Crystal; Space group; experiment; Theory; Formation energy [eV/atom]
Lu3Ni2; C2/m; -; r2SCAN; -0.37
Ni₅SiBi; I4/mmm; -; r2SCAN; -0.17
Ba₂SrSc₂WO₉; P-3m1; -; HSE06; -3.12
WSi; P2₁3; -; r2SCAN; -0.16
Sc₃In₂Te₆; C2/m; -; r2SCAN+rVV10; -1.06
K₃Hg₆Cd₂VS₁₂; I222; -; r2SCAN+rVV10; -0.60
CrSnF₇; Imma; -; r2SCAN; -2.82
LiNiN; Pmc2₁; -; r2SCAN; -0.11
Nd₁₂ScMg₄₅; R-3m; -; r2SCAN; -0.09
Y₂Mg₃N₄; P6₃/mmc; -; r2SCAN; -1.34
Tb₈CrTe₁₃Cl; Cmc2₁; -; r2SCAN; -1.59
GdAlO3; Ia-3; GdAlO3 (perovskite, Pnma): formation enthalpy = -1785 kJ/mol (298 K); r2SCAN; -3.52